r2SCAN predicts that rhombohedral Pd4Cu2Ag (R-3m) has a ΔEf of -0.05 eV/atom.
r2SCAN gives monoclinic CaYAu6 (C2/m) a V/N of 19.9 A^3/atom.